First-principles data

Task: estimate the PET-OMAD-S+D3(BJ) (machine-learned potential) result for monoclinic Ga2InTe3 (C2/m, monoclinic).
Answer: bulk modulus 31 GPa

Task: estimate the PET-OMat-S (machine-learned potential) result for orthorhombic lithium sulfide (Pnma, orthorhombic).
Answer: bulk modulus 40 GPa
Experimentally, it has a bulk modulus of 137 GPa (anti-PbCl2 type).

Task: estimate the MACE-MPA-0 (machine-learned potential) result for monoclinic B2OTi3 (C2/m, monoclinic).
Answer: bulk modulus 221 GPa

Q: What does PET-OMat-S (machine-learned potential) give for Zn2SnSiP4 (I-4)?
A: The bulk modulus is 73 GPa.

Q: What does MACE-MPA-0 (machine-learned potential) give for triclinic Ba4Br2ClIN4Si2 (P1, triclinic)?
A: The bulk modulus is 33 GPa.

Q: What does DFT (LDA) give for rhombohedral Bi2O4Sr (R-3m, rhombohedral)?
A: The bulk modulus is 81 GPa.

Task: estimate the MACE-MPA-0 (machine-learned potential) result for hexagonal AuIn2IrMg4 (P-6m2, hexagonal).
Answer: bulk modulus 71 GPa

Q: What does DFT-r2SCAN give for C15 CaNi2 (Fd-3m)?
A: The bulk modulus is 102 GPa.

Q: What does PET-OMat-S (machine-learned potential) give for tetragonal NPtSSc (P4/mmm, tetragonal)?
A: The bulk modulus is 155 GPa.

Q: What does PET-MAD-S 1.6 (machine-learned potential) give for orthorhombic Hg2MgSe6Zn3 (Pmm2, orthorhombic)?
A: The bulk modulus is 53 GPa.

Q: What does PET-OMAD-S (machine-learned potential) give for orthorhombic AlCuGaLiSe4 (Aem2, orthorhombic)?
A: The bulk modulus is 53 GPa.

Q: What does PET-OMAD-S (machine-learned potential) give for PtSbSe (P213)?
A: The bulk modulus is 102 GPa.

Q: What does DFT-r2SCAN give for MgIn3 (Pm-3m)?
A: The bulk modulus is 45 GPa.

Task: estimate the DFT-PBEsol result for hexagonal Fe4GaN2Zn (P-6m2, hexagonal) (remark: doubtful: it relaxed to a cell whose proportions differ from the given one's by over 8%).
Answer: bulk modulus 190 GPa

Q: What does DFT-HSE06 give for monoclinic Nb7Ta2 (C2/m, monoclinic) (under 2 GPa)?
A: The bulk modulus is 194 GPa.

Q: What does DFT-HSE06 give for hexagonal Ga2LaNi4Y (P-6m2, hexagonal)?
A: The bulk modulus is 94 GPa.